Calculations on monoclinic LiAc₂RhO₆ [#12] with DFT-r2SCAN yield a formation energy of -2.55 eV per atom. Calculations on Na2FeO3 [P-1] with r²SCAN+U yield a formation energy of -1.64 eV per atom. With DFT-r2SCAN, we obtain for rhombohedral NaTl₂F₇ [#166] a formation energy of -2.20 eV per atom. Calculations on Ru3Ga2Ge [Cmmm] with DFT-r2SCAN yield a formation energy of -0.31 eV per atom. With DFT-r2SCAN, we obtain for monoclinic MgTi₂S₄ [#12] a formation energy of -1.62 eV per atom. With DFT-r2SCAN, we obtain for tetragonal SrRh₂As₂ [#129] a formation energy of -0.85 eV per atom. With DFT-r2SCAN, we obtain for tetragonal CaRhZnGa₂ [#119] a formation energy of -0.53 eV per atom. With r²SCAN+rVV10, we obtain for C14H16N4O4Sn [P-1] a formation energy of -0.07 eV per atom. Calculations on TlAtBr4 [C2/c] with r²SCAN+rVV10 yield a formation energy of -0.38 eV per atom. Calculations on triclinic Ag₂AuSn₂ [#2] with DFT-r2SCAN yield a formation energy of 0.02 eV per atom. With DFT-r2SCAN, we obtain for tetragonal Ca₆PdAg [#139] a formation energy of -0.23 eV per atom. Calculations on tetragonal Y₂MgHfN [#123] with DFT-r2SCAN yield a formation energy of -0.75 eV per atom. With DFT-r2SCAN, we obtain for orthorhombic Ti₃Nb₃B₄ [#38] a formation energy of -0.69 eV per atom. With DFT-r2SCAN, we obtain for ZrNbSi [P4/nmm] a formation energy of -0.80 eV per atom. Calculations on Fr2AgAs [Cmcm] with r²SCAN+rVV10 yield a formation energy of -0.43 eV per atom. With r²SCAN+rVV10, we obtain for monoclinic Na₂ZrGeTe₄ [#10] a formation energy of -0.85 eV per atom. With DFT-r2SCAN, we obtain for orthorhombic FeGaAl [#47] a formation energy of -0.17 eV per atom. Calculations on orthorhombic NaHg₅ [#65] with DFT-r2SCAN yield a formation energy of -0.15 eV per atom. Calculations on monoclinic La₆Rh₂Ir [#14] with DFT-r2SCAN yield a formation energy of -0.60 eV per atom. With DFT-r2SCAN, we obtain for orthorhombic Ti₃MoZn₂ [#65] a formation energy of -0.23 eV per atom. With DFT-r2SCAN, we obtain for KTcF5 [C2/c] a formation energy of -2.67 eV per atom. Calculations on monoclinic RbTi₅Se₈ [#12] with DFT-r2SCAN yield a formation energy of -1.42 eV per atom. With DFT-r2SCAN, we obtain for orthorhombic V₄AuGa [#65] a formation energy of -0.12 eV per atom. Calculations on orthorhombic Li₂MnS₂ [#72] with DFT-r2SCAN yield a formation energy of -1.29 eV per atom.